DFT results

With optB88-vdW//rev-vdW-DF2, we obtain for MoF6 adsorbed on Si-terminated tetragonal MoSi2(112) precovered with 19.4 Mo per nm² (1.24 nm² cell) (remark: the same calculation in rev-vdW-DF2 missed its lab check on clean surfaces; the surface itself rearranges; the layer rearranges into a lower form than its reference; an adsorbed state may be short-lived) an adsorbate binding energy (negative = attractive) of -5.46 eV.
With B2GP-PLYP-D3(BJ)//ωB97X-D3(BJ), we obtain for the gas-phase dissociative electron attachment e⁻ + SnMe2(OH) → SnMe2 + OH⁻ (remark: not checked against measurements) a thermochemical threshold at 0 K of 1.05 eV.
Calculations on gaseous FeCp (name: (cyclopentadienyl)iron) with ωB97X-D3(BJ) (remark: a ground state's spin is unsure) yield a q_Hirshfeld(Fe) of 0.16 e, a total Hirshfeld charge of the cyclopentadienyl group of -0.16 e, a Hirshfeld atomic spin population of iron of 4.64 and a Hirshfeld spin density on the cyclopentadienyl ligand of 0.36.
With GGA-PBEsol, we obtain for polar orthorhombic (Pca21) ZrO2 with Co on 3.12% of the cation sites and compensating vacancies on 1.56% of the O sites (stress-free, one quasi-random Zr31CoO63 cell) a mean static k value at fixed strain of 26.3, a static k value along the long a-axis at fixed strain of 22.5, a b-axis static k value at fixed strain of 28.3 and a polar-axis (c) static dielectric constant, strain-clamped of 28.2.
Calculations on an isolated pair of neutral Si and La atoms (lowest electronic state found, relative to the separate atoms) with scalar-relativistic ωB97M-V (remark: not checked against measurements) yield a V(r = 0.25 Å) of 8258.7 eV, a V(r = 0.3 Å) of 5487.1 eV, a V(r = 0.35 Å) of 3725.8 eV, a V(r = 0.4 Å) of 2598.4 eV, a V(r = 0.45 Å) of 1877.4 eV and a V(r = 0.5 Å) of 1400.7 eV.
Calculations on an O atom (bonded to 3 Ru of the surface) of adsorbed atomic O on Ru(0001)-(1×1)-H with H in all fcc hollows (coverage 0.99 per nm²) with r2SCAN ΔSCF on r2SCAN+rVV10 geometries (remark: not checked against measurements; at best metastable, as a reacted form is lower; a bond of the surface opens) yield a ΔBE(O 1s) vs. O bonded to 2 H in gas-phase H2O, after adding the work function Φ of the adsorbate-free surface of -4.93 eV, an oxygen 1s chemical shift (initial-state part, relative to oxygen bonded to 2 H in H2O vapour, after adding the work function of the surface without adsorbates) of 1.66 eV and a core-hole screening part of ΔE_B(O 1s) relative to O coordinated by 2 H in H2O(g), with the adsorbate-free work function Φ added of -6.59 eV.
With HSE06 ΔSCF, we obtain for an N atom (bonded to 3 Si at 1.70 to 1.78 Å; 2.5 Å from the defect's centre; 6.6 Å into the amorphous Si3N4 from the interface) at an N dangling bond (backed by two Si) (charge 0; spin moment 1 μB; 5.1 Å into the amorphous Si3N4 from the interface) in a stack of SiO2 on Si3N4 (model 2) (remark: atoms' shifts narrowly missed their lab check; one small model of the interface; the mean of any spin-split line) a N 1s core-level shift with respect to the mean binding energy in the interior of a-Si3N4 without the defect of 0.04 eV.
With r2SCAN meta-GGA, we obtain for the coincidence interface of Ir(111) with bcc Ta(110) (matched at 6:5 surface cells, rotated by 19.5°, Ta strained by 0.8% and -1.3%) (remark: an idealized interface) a lowest formation energy of an interfacial Ir vacancy (against bulk Ir) of 1.46 eV.
Calculations on charge-compensated Mg-doped tetragonal Hf0.5Zr0.5O2 (P42/nmc) with Mg on 3.12% of cation sites and vacancies on 1.56% of O sites (stress-free, one quasi-random Zr16Hf15MgO63 cell) with GGA-PBEsol (remark: the same calculation in r2SCAN+rVV10 missed its lab check; the cell is held, and may deform if free; functionals disagree widely) yield a mean static k value at fixed strain of 68.9, a lowest eigenvalue of the clamped static dielectric tensor of 20.1, a median principal value of the static relative permittivity tensor, constant strain of 85.7 and a highest principal static relative permittivity at constant strain of 101.0.
Calculations on an O atom (in C3H9O3Si; bonded to 2 O) of the adsorbed product of the step O-SiMe3* + O3 → O-SiMe2(CH2-OOOH)* (earlier: SiMe3(NMe2) binds at O-H and loses NMe2 as HNMe2) on α-cristobalite SiO2(101) with 4.9 single silanols per nm² (coverage 0.61 per nm²) with HSE06 ΔSCF on r2SCAN+rVV10 geometries (remark: its lab check passed, but had no case like this; the product may have lower forms; less sure, as electrons probably drifted into a level that the hole pulls down) yield an O 1s binding energy (referenced to the vacuum level of the adsorbate-free surface, calibrated to one measured line) of 540.69 eV and a binding energy offset of the oxygen 1s photoemission peak from the substrate's own peak of 2.74 eV.
Calculations on a regular Zr-O bond near the interface of amorphous ZrO2 on amorphous SiO2 (2.1 Å into the amorphous ZrO2 from interface 1, total charge 0, reaction: Zr-O + H2O → Zr-OH + H-O) with HSE06 + transition-state theory with a kT/h prefactor (remark: one path at one site in one model; the bonds that change differ from those named; an end point may not be fully relaxed; may include a change elsewhere in the stack; more than one step, with one saddle converged; not checked against measurements) yield a lg(k_f/s⁻¹), ZPE-corrected, at 125 °C of -11.4 and a lg(k_f/s⁻¹), ZPE-corrected, at 400 °C of -1.2.
With harmonic transition-state theory on optB88-vdW//rev-vdW-DF2, we obtain for the reaction CO2* → CO* + O* on Rh(111) precovered with 9.9 CO per nm² (1.01 nm² cell) (remark: the same calculation in rev-vdW-DF2 missed its lab check on clean surfaces' barriers; the barrier may be too high, as the path starts above the reactants' lowest state) a lg(k_fwd/s⁻¹) at 200 °C of -3.2, a lg(k_fwd/s⁻¹) at 300 °C of -0.7, a lg(k_fwd/s⁻¹) at 400 °C of 1.0, a log10 of the reverse rate constant in s⁻¹ at 300 °C, per site at unit coverages of 3.2 and a log10 of the unblocked reaction probability per gas-surface encounter at 300 °C (no blocking by the layer) of -12.5.
With r2SCAN meta-GGA, we obtain for a S_O center in alpha-NbO2 (on the 16f site with 3 Nb neighbours at a mean 2.04 Å) (remark: this charge state isn't settled) a minimum S–Nb interatomic distance in charge state +2 of 2.34 Å and a sulfur displacement from the lattice site in the +2 charge state of 0.12 Å.
With HSE06 hybrid DFT, we obtain for the (N_O + N_O) complex in wurtzite ZnO (P6_3mc) (charge -1, spin 1/2, about Cs symmetry, nucleus: O with 4 Zn at 1.96 to 2.02 Å, 3.22 Å from the atom with the most spin, mean of 2 alike) an isotropic part of the ¹⁷O hyperfine tensor of -5.44 MHz, an anisotropic part b of the ¹⁷O hyperfine interaction (A∥ = a_iso + 2b) of -2.87 MHz, a C_Q(¹⁷O) of 0.29 MHz, an electric field gradient asymmetry parameter of 0.35, an atomic spin population (Voronoi partitioning) of 0.016 electrons and a s-orbital spin population in the atom's PAW sphere of 0.001 electrons.
With DFT-LDA, we obtain for anatase-phase TiO2 in which germanium replaces 1 of the titanium atoms in 8 formula units (stress-free, space group P-42m, the ideal anatase cell's axes a ≤ b) (remark: the same calculation in r2SCAN+rVV10 missed its lab check) a frequency of the soft mode polarized along a of 258 cm-1, a soft-mode frequency (E ∥ b) of 258 cm-1, a soft-mode wavenumber along c of 353 cm-1, a fractional soft-mode contribution to ε_ion along a of 0.43, a soft-mode dielectric strength normalised to the sum over all polar phonons (E ∥ b) of 0.43 and a c-axis soft-mode contribution normalized to the c-axis ionic dielectric constant of 0.51.
With scalar-relativistic ωB97M-V, we obtain for a free pair of neutral titanium and rubidium atoms (lowest electronic state found, head-on collision, by centre-of-mass energy) (remark: not checked against measurements) a minimum approach distance at an energy of 1 eV of 2.316 Å, a minimum approach distance at an energy of 3 eV of 2.006 Å, a minimum approach distance at an energy of 10 eV of 1.679 Å, a minimum approach distance at an energy of 30 eV of 1.385 Å, a minimum approach distance at an energy of 100 eV of 1.070 Å and a minimum approach distance at an energy of 300 eV of 0.813 Å.
Calculations on a free pair of neutral carbon and silver atoms (lowest electronic state found, relative to the separate atoms) with scalar-relativistic CCSD(T) (remark: not checked against measurements) yield a V(r = 1 Å) of 37.56 eV, a V(r = 1.1 Å) of 22.64 eV, a V(r = 1.2 Å) of 13.42 eV, a V(r = 1.3 Å) of 7.579 eV, a V(r = 1.4 Å) of 3.882 eV and a V(r = 1.5 Å) of 1.535 eV.
With r2SCAN on HSE06 geometries, we obtain for interstitial F next to interstitial F in bixbyite In2O3 (Ia-3) (charge -1, spin 1/2, about C1 symmetry, nucleus: F with 2 In at 2.12 to 2.16 Å and 1 O at 2.31 Å, part of the defect, 2.31 Å from the atom with the most spin) an atomic spin population (Voronoi partitioning) of 0.066 electrons.
With r2SCAN+rVV10, we obtain for a Si dangling bond (backed by two Ge and one O) near the interface of HfO2/SiO2 on Si0.75Ge0.25(001) strained to Si (0.4 Å into the Si0.75Ge0.25 from interface 4, the lower (001) face of Si0.75Ge0.25 against SiO2, total charge 0, reaction: Si• + H2O → Si-OH + H) (remark: one path at one site in one model; the released atom ends up bonded, not free; not checked against measurements) a forward barrier height of 1.78 eV.
With HSE06 on r2SCAN+rVV10 geometries, we obtain for an isolated HfO2(011) slab of 3 cation layers cleaved from the bulk polar orthorhombic Pmn21 phase (indexed on a 3.4 × 5.1 × 3.8 Å cell, bare, faces named by its polarization as cut) (remark: not checked against measurements) an energy of the parent bulk crystal relative to the bulk monoclinic (P21/c) phase of 135.6 meV per cation.
Calculations on 1-hexene adsorbed on amorphous Si3N4 with 4.3 NH2 and 4.3 NH per nm² (1.16 nm² cell) with HSE06-D3(BJ)//r2SCAN+rVV10 (remark: not checked against measurements; one patch of a glass that a learned potential made; the slab has a lower form) yield an adsorption energy for molecular (undissociated) adsorption, negative if favourable of -0.79 eV.
With r2SCAN-D4//ωB97X-D3(BJ), we obtain for dissociative ionization of gaseous Mo(OAc)3 by electron impact to give Mo(OAc)2, rearranged OAc⁺ and 2 outgoing electrons (remark: not checked against measurements) a thermochemical threshold at 0 K of 11.99 eV.
With transition-state theory on optB88-vdW//r2SCAN+rVV10, we obtain for the reaction MoCp2H2 → MoH2(C5H5)* + C5H5* (MoCp2H2 = bis(cyclopentadienyl)dihydridomolybdenum) at a full inhibitor layer of butanethiol (bound by BuSH → C4H9S* + ½ H2; 5.6 per nm²), less one molecule per cell, on bare TiN(100) (1.78 nm² cell, gas at 10 Pa) (remark: not checked against measurements; from a constrained structure, not a true saddle; the final products' energy is unknown; the inhibitors move aside, over an unknown barrier; the reference layer relaxed to a lower form; with estimated vibrations) a log10 of the net rate per site in s⁻¹ at 150 °C, ignoring competing reactions of -35.0, a log10 of the net rate per site in s⁻¹ at 250 °C, ignoring competing reactions of -28.5 and a log10 of the net rate per site in s⁻¹ at 350 °C, ignoring competing reactions of -24.0.
Calculations on gaseous Ru(CO)4(NH3) (name: amminetetracarbonylruthenium) with ωB97M-V without VV10//ωB97X-D3(BJ) (remark: not checked against measurements) yield an electronic contribution to the mean static polarizability of 16.6 Å³.